Crystal	Symmetry	Case	Method	Remark	Result
sodium zinc arsenide NaZnAs	#129	(001) plane strained biaxially by +1.5%	PBE	-	lowest zone-centre optic mode frequency (negative when imaginary) 47.28 1/cm
magnesium cobalt oxide MgCoO2	#156	-	vdW-DF-cx	not the ground state	lowest zone-centre optic mode frequency (negative when imaginary) 119.0 1/cm
yttrium scandium aluminum nitride YScAlN3	#156	-	r2SCAN	-	lowest zone-centre optic mode frequency (negative when imaginary) 146.6 1/cm
RuFe2Pt intermetallic	#123	-	PBEsol	not the ground state	lowest zone-centre optic mode frequency (negative when imaginary) 117.5 1/cm
K2CdF2I2	P4/mmm	-	LDA	-	lowest zone-centre optic mode frequency (negative when imaginary) 38.72 1/cm
wurtzite zinc oxide	#186	uniaxial [11-20] strain of +1.5%	PET-OMat-S+D3(BJ) (machine-learned potential)	-	lowest zone-centre optic mode frequency (negative when imaginary) 94.72 1/cm
WO3	P4/nmm	-3% biaxial strain in the (110) plane	MACE-MPA-0 (machine-learned potential)	-	lowest zone-centre optic mode frequency (negative when imaginary) -178.1 1/cm
Sn3Ge2Si	#156	-	GFN1-xTB (tight binding)	-	lowest zone-centre optic mode frequency (negative when imaginary) 27.79 1/cm
ordered AlSe0.5S0.5	-	nanosheet	LDA	-	lowest zone-centre optic mode frequency (negative when imaginary) 72.31 1/cm
barium antimonide Ba4Sb3	#220	-	PBEsol	-	lowest zone-centre optic mode frequency (negative when imaginary) 45.11 1/cm
ordered Ta0.5Nb0.5Ru	#123	(001) plane strained biaxially by -3.6%	PBE	-	lowest zone-centre optic mode frequency (negative when imaginary) 93.45 1/cm
Ga4Se3S	P3m1	-	PBE+D3(BJ)	-	lowest zone-centre optic mode frequency (negative when imaginary) 20.67 1/cm
Hf3Si3N8	#146	-	PET-OMat-S (machine-learned potential)	-	lowest zone-centre optic mode frequency (negative when imaginary) 86.80 1/cm
MgHfAs2	R-3m	-	PBE	-	lowest zone-centre optic mode frequency (negative when imaginary) 98.61 1/cm
indium monosulfide	-	nanosheet, strained +1.5% along both in-plane axes	PBEsol	-	lowest zone-centre optic mode frequency (negative when imaginary) 45.22 1/cm
Fe2PdNi9 intermetallic	#65	-	EAM (force field)	-	lowest zone-centre optic mode frequency (negative when imaginary) 81.15 1/cm
BaSr2Ti3O9	Cmmm	-	rigid-ion Morse (force field)	-	lowest zone-centre optic mode frequency (negative when imaginary) 94.38 1/cm
ordered GaP0.5Sb0.5	#160	-	MACE-MPA-0 (machine-learned potential)	-	lowest zone-centre optic mode frequency (negative when imaginary) 56.68 1/cm
tin triphosphide	#166	-	PET-MAD-S 1.6 (machine-learned potential)	-	lowest zone-centre optic mode frequency (negative when imaginary) 76.39 1/cm
MgGaCH	#123	-	SevenNet-l3i5 (machine-learned potential)	-	lowest zone-centre optic mode frequency (negative when imaginary) -624.4 1/cm
Zn2PI	#160	0.5 GPa	PBEsol	-	lowest zone-centre optic mode frequency (negative when imaginary) 45.11 1/cm
ordered Ga0.125Al0.875P	#6	uniaxial [010] strain of -2%	r2SCAN	-	lowest zone-centre optic mode frequency (negative when imaginary) 98.29 1/cm; relative permittivity εr (electronic contribution, averaged over directions) 7.618; polarization-averaged long-wavelength refractive index 2.760
lanthanum ruthenium silicide LaRuSi	#129	(001) plane strained biaxially by -3%	SevenNet-0 (machine-learned potential)	-	lowest zone-centre optic mode frequency (negative when imaginary) 66.32 1/cm
ordered W0.5Mo0.5Se2	-	nanosheet, in-plane uniaxial ε = +1.5%, ⊥ shortest lattice translation	PBE	-	lowest zone-centre optic mode frequency (negative when imaginary) 97.17 1/cm